DFT-r2SCAN gives Pd7Sc2Nb12Mo8Se8S32 (space group No. 160) a ΔEf of -1.06 eV atom⁻¹.
DFT-r2SCAN gives strontium lanthanum oxide (Sr29La2O32) (space group No. 139) an average volume per atom of 17.4 Å³/atom.